When Tl2MnSnCl6 [R-3] is calculated with SevenNet-0 (machine-learned potential) (remark: not the ground state; without LO-TO splitting), the highest zone-center phonon is 259 cm⁻¹. We ran PET-OMat-S (machine-learned potential) on orthorhombic Mg2CaS3 [Immm, No. 71] (remark: without LO-TO splitting) and found that its highest zone-center phonon is 315 cm⁻¹. We ran PBEsol on tetragonal InAg3Ba [I4mm, No. 107] (remark: without LO-TO splitting) and found that its highest zone-center phonon is 154 cm⁻¹. We ran PBEsol on tetragonal Zn3Ni2Nb [P4/mmm, No. 123] (remark: without LO-TO splitting) and found that its highest zone-center phonon is 253 cm⁻¹. We ran PET-OMat-S (machine-learned potential) on rhombohedral IrLaAs2 [R-3m, No. 166] (remark: without LO-TO splitting) and found that its highest zone-center phonon is 207 cm⁻¹. When orthorhombic Cu3InO2 [Cmce, No. 64] is calculated with r2SCAN (remark: without LO-TO splitting), the highest zone-center phonon is 636 cm⁻¹. When trigonal Ni2Co3Fe [P3m1, No. 156] is calculated with PBEsol (remark: without LO-TO splitting), the highest zone-center phonon is 306 cm⁻¹. We ran PBEsol on BaCuZn2 [R-3m] (remark: without LO-TO splitting) and found that its highest zone-center phonon is 200 cm⁻¹. When monoclinic SnZrS4 [P2_1/m, No. 11] is calculated with MACE-MPA-0+D3(BJ) (machine-learned potential) (remark: without LO-TO splitting), the highest zone-center phonon is 322 cm⁻¹. We ran PBEsol on tetragonal BiAu2Mg [P4/mmm, No. 123] (remark: without LO-TO splitting) and found that its highest zone-center phonon is 220 cm⁻¹. We ran SevenNet-l3i5 (machine-learned potential) on cubic AuMgSb [F-43m, No. 216] (remark: without LO-TO splitting) and found that its highest zone-center phonon is 160 cm⁻¹. We ran PBEsol on orthorhombic InTi2 [Cmcm, No. 63] (remark: without LO-TO splitting) and found that its highest zone-center phonon is 268 cm⁻¹. When tetragonal ZnCaBa [P4/nmm, No. 129] is calculated with PBEsol (remark: without LO-TO splitting), the highest zone-center phonon is 167 cm⁻¹. We ran PET-MAD-S 1.6 (machine-learned potential) on monoclinic Nb6Ta2Ti [C2/m, No. 12] (remark: without LO-TO splitting) and found that its highest zone-center phonon is 195 cm⁻¹. When orthorhombic Bi2LaSb2 [Cmcm, No. 63] is calculated with PBEsol (remark: without LO-TO splitting), the highest zone-center phonon is 141 cm⁻¹. We ran SevenNet-l3i5 (machine-learned potential) on HfNiGe [F-43m] (remark: without LO-TO splitting) and found that its highest zone-center phonon is 194 cm⁻¹. We ran PET-OMat-S (machine-learned potential) on orthorhombic Zn6Ni5Mn [Immm, No. 71] (remark: without LO-TO splitting) and found that its highest zone-center phonon is 252 cm⁻¹. We ran PBEsol on cubic RuBa2NaO6 [Fm-3m, No. 225] (remark: without LO-TO splitting) and found that its highest zone-center phonon is 750 cm⁻¹. We ran PBEsol on hexagonal Ga3CoTi2 [P6_3/mmc, No. 194] (remark: without LO-TO splitting) and found that its highest zone-center phonon is 362 cm⁻¹. When tetragonal SnPt2Y2 [P4/mbm, No. 127] is calculated with PBEsol (remark: without LO-TO splitting), the highest zone-center phonon is 193 cm⁻¹. We ran MACE-MPA-0 (machine-learned potential) on orthorhombic NiCa2 [Pnma, No. 62] (remark: without LO-TO splitting) and found that its highest zone-center phonon is 195 cm⁻¹. We ran r2SCAN on Zr2FeIn [P4/mmm] (remark: doubtful: it relaxed to a cell whose proportions differ from the given one's by over 8%; without LO-TO splitting) and found that its highest zone-center phonon is 201 cm⁻¹. We ran PBEsol on trigonal ZrSc2N3 [P-3m1, No. 164] (remark: without LO-TO splitting) and found that its highest zone-center phonon is 575 cm⁻¹. We ran PBEsol on rhombohedral AuNi3Sb8 [R-3, No. 148] (remark: without LO-TO splitting) and found that its highest zone-center phonon is 239 cm⁻¹.